Simulation summary

| Compound | Symmetry | Case | Theory | Volume [Å³ per atom] |
|---|---|---|---|---|
| Y2N | #164 | - | r2SCAN+rVV10 | 21.1 |
| Ag2CdSc | #99 | - | DFT (r2SCAN) | 19.4 |
| SnCdNa2Te4 | #82 | - | MACE-MPA-0 (machine-learned potential) | 39.4 |
| In2AlGa3As4P2 | Cm | - | hybrid DFT (HSE06) | 23.8 |
| CaCs2H2F2 | #139 | at 1 GPa | hybrid DFT (HSE06) | 22.1 |
| SnHfLaNaO6 | #146 | - | SevenNet-l3i5 (machine-learned potential) | 13.4 |
| LaRu2Si2N | I4/mmm | - | r2SCAN+rVV10+SOC | 15.9 |
| SnHfSSe3 | #156 | at 2 GPa | r2SCAN+D3(BJ) | 23.5 |